| Crystal | Space group | System | Method | Remark | Result |
|---|---|---|---|---|---|
| Rh3Sn | Pm-3m | Zn substituting for Sn, 1 in 8 | PET-OMat-S (machine-learned potential) | - | substitution energy E_sub 0.78 eV |
| TiTaW2 (010) surface | Imm2 | 4.5 Å thick film | WC | doubtful: it includes the strain energy of another functional's geometry | γ_surf 2.82 J/m2 |
| Ca3SnF2 | Cmcm | neutral missing F atom (v_{F}), 24-atom supercell, referenced to the pure elements | DFT (PBEsol) | - | defect formation enthalpy ΔHf 6.30 eV |
| TiPt2Cu (110) surface | P4/mmm | 11.4 Å thick film | r2SCAN+SOC | - | D(E) averaged from about 0.2 eV below to about 0.2 eV above EF 0.359 states/eV per atom |
| Y8NSe3S3 | R-3m | neutral interstitial N (N_{i}), simulation box of 30 atoms | DFT (r2SCAN) | - | displacement d_max of the most displaced host atom 0.567 Å |
| Hf4NbC4N | R-3m | vanadium dopant on a Hf site (next to 6 C), 1 in every 16 substituted | DFT (PBEsol) | - | D(E) averaged from about 0.4 eV below to about 0.4 eV above EF 0.265 states/eV per atom |
| Zn2Ga3Al6 | R-3m | neutral missing Al atom (v_{Al}) (next to 9 Al and 3 Zn), simulation box of 44 atoms | DFT (r2SCAN) | - | displacement d_max of the most displaced host atom 0.096 Å |
| CrRu2 | Pnma | - | PBEsol+DMFT | - | largest screened d-shell local moment in the paramagnetic phase 0.253 μ_B; largest instantaneous d-shell magnetic moment 2.023 μ_B; quasi-particle mass in units of the bare band mass 1.279 |
| Heusler TaCo2Al | - | Ru dopant on a Co site (Ru_{Co}), 1 in every 16 substituted | DFT (r2SCAN) | - | D(E) averaged from about 0.4 eV below to about 0.4 eV above EF 0.217 states/eV per atom; spin polarization ratio near the Fermi energy 97.10 %; total spin moment per cell 15 μ_B; maximum local spin moment 1.244 μ_B |
| Y2MnAsO8 | I-4m2 | (100) surface, 3.5 Å film | r2SCAN+rVV10 | doubtful: it includes the strain energy of another functional's geometry | γ_surf 0.86 J/m2 |
| InSb2Se (010) surface | P-1 | 20.9 Å thick film | MS-PBEl | - | ionization energy 4.78 eV |
| Mn4AlC2As | P-6m2 | - | DFT (PBEsol) | - | polycrystalline transverse sound velocity 3.862 km s⁻¹; Debye temperature (elastic) 581.7 K |
| SrAg2GaSi | I4mm | (100) surface, 4.4 Å film | hybrid DFT (HSE06) | doubtful: it includes the strain energy of another functional's geometry | γ_surf 0.87 J/m2 |
| ScInS2 (11-20) surface | R-3m | 7.4 Å thick film | LDA (VWN) | - | computed minimum vertical band gap 1.552 eV |
| SbTeCl | P3m1 | neutral missing Cl atom (v_{Cl}), simulation box of 27 atoms | rVV10 | doubtful | total spin moment per cell 0.248 μ_B; maximum local spin moment 0.029 μ_B |
| Ruddlesden–Popper NaNdTiO4 | P4/nmm | - | AK13 | doubtful | computed largest Eg near the Fermi energy 1.407 eV |
| Mo2CoNiSi2 | R3m | Sn dopant on a Si site (Sn_{Si}) (4-fold site), 1 in every 8 substituted | r2SCAN+rVV10+SOC | - | D(E) averaged from about 0.4 eV below to about 0.4 eV above EF 0.893 states/eV per atom |
| ordered HfS0.2Se1.8 | Cm | two-dimensional structure, 2L | rev-vdW-DF2 | - | electron affinity (EA) 5.23 eV |
| Fr3K2AgSb2 | R-3m | - | DFT (r2SCAN) | - | lattice constant a 6.349 Å; unit-cell parameter c 29.79 Å |
| La2ScAlO6 | R3 | neutral interstitial La (La_{i}), simulation box of 30 atoms | DFT (r2SCAN) | - | computed largest Eg near the Fermi energy 1.783 eV; computed highest occupied to lowest unoccupied eigenvalue gap 0.000 eV |
| WMo3 | Fm-3m | Fe substituting for Mo (next to 4 Mo and 4 W), 16.7% Fe | PBEsol+DMFT | - | largest screened d-shell local moment in the paramagnetic phase 1.692 μ_B; largest instantaneous d-shell magnetic moment 2.289 μ_B |
| BaSrRhGe (11-20) surface | R3m | 4.3 Å thick film | HSEsol+SOC | doubtful: it includes the strain energy of another functional's geometry | γ_surf 0.60 J/m2 |
| Mg2Cd2S3Se | Cmmm | neutral Cd on the Mg site (Cd_{Mg}), 32-atom supercell, referenced to the pure elements | DFT (LDA) | doubtful: it includes the strain energy of another functional's geometry | defect formation enthalpy ΔHf 1.72 eV |
| PtPd5 (010) surface | C2/m | 8.2 Å thick film | DFT (r2SCAN) | - | workfunction 4.80 eV |